Simulation summary

Q: What does SevenNet-0+D3(BJ) (machine-learned potential) give for O_i (q = 0) in In4Al3Sb7 (indium aluminum antimonide) (Cm) (42-atom supercell, referenced to the pure elements)?
A: The ΔE_f is -2.64 eV.

Task: estimate the r2SCAN+SOC result for Va_In (q = 0) (8-fold site) in Ag7In6 intermetallic (R-3m) (supercell size: 26 atoms, chemical potential limit: Ag-rich) (remark: doubtful: it includes the strain energy of another functional's geometry).
Answer: ΔE_f 0.52 eV

Task: estimate the N12 result for O_i (q = 0) in SrH4O2I2 (C2/m) (27-atom supercell, referenced to the pure elements) (remark: doubtful: it includes the strain energy of another functional's geometry).
Answer: ΔE_f 0.24 eV

Q: What does r2SCAN give for Te_Bi (q = 0) (site 1 of 3) in Ge2Bi3SbTe8 (P1) (28-atom supercell, referenced to the pure elements) (remark: doubtful: it includes the strain energy of another functional's geometry)?
A: The ΔE_f is 1.39 eV.

Q: What does r2SCAN+D3(BJ) give for Zn_Sc (q = 0) in ordered Mg0.5Zn0.5Sc (P4/mmm) (32-atom supercell, referenced to the pure elements)?
A: The ΔE_f is 0.63 eV.

Q: What does HSE06 give for Va_S (q = 0) in Cs2Al2P2S (C2/m) (35-atom supercell, referenced to the pure elements)?
A: The ΔE_f is 3.67 eV.

Task: estimate the r2SCAN+SOC result for Va_Se (q = 0) (site 1 of 3) in La8As3Se5 (R-3m) (32-atom supercell, referenced to the pure elements) (remark: doubtful: it includes the strain energy of another functional's geometry).
Answer: ΔE_f 5.16 eV

Task: estimate the PET-OMat-S (machine-learned potential) result for Va_Sc (q = 0) (next to 2 As and 4 Sb) in ordered ScAs0.25Sb0.75 (Cmmm) (32-atom supercell, referenced to the pure elements).
Answer: ΔE_f 3.72 eV

Task: estimate the MACE-MPA-0 (machine-learned potential) result for Ba_i (q = 0) in Ba2ZnN2 (barium zinc nitride) (I4/mmm) (25-atom supercell, referenced to the pure elements).
Answer: ΔE_f 2.64 eV

Q: What does r2SCAN give for a neutral Cu interstitial in Ga3PAsSb (P1) (24-atom cell, from the pure elements) (remark: doubtful)?
A: The ΔE_f is 1.88 eV.

Q: What does r2SCAN+rVV10+SOC give for Va_Ba (q = 0) in BaCu2InS4 (barium copper indium sulfide) (I-42m) (32-atom supercell, referenced to the pure elements) (remark: doubtful: it includes the strain energy of another functional's geometry)?
A: The ΔE_f is 7.01 eV.

Task: estimate the HSE06 result for O_i (q = 0) in Sn2Si4CGe5 (R3) (24-atom supercell, referenced to the pure elements) (remark: doubtful: it includes the strain energy of another functional's geometry).
Answer: ΔE_f -2.89 eV

Q: What does PET-OMat-S (machine-learned potential) give for Va_Ca (q = 0) (site 2 of 2) in Ca2AgO6I (R3) (30-atom supercell, referenced to the pure elements)?
A: The ΔE_f is 8.32 eV.

Q: What does PBEsol give for Cu_Sc (q = 0) in CaSc2Cu9 intermetallic (C2/m) (36-atom supercell, referenced to the pure elements)?
A: The ΔE_f is 0.81 eV.

Q: What does r2SCAN+rVV10 give for Bi_i (q = 0) in PbBi2S4 (lead bismuth sulfide) (R-3m) (28-atom supercell, referenced to the pure elements)?
A: The ΔE_f is 2.54 eV.

Q: What does r2SCAN give for Va_As (q = 0) (site 3 of 4) in Al4B3P3As4 (R3m) (56-atom supercell, referenced to the pure elements)?
A: The ΔE_f is 2.71 eV.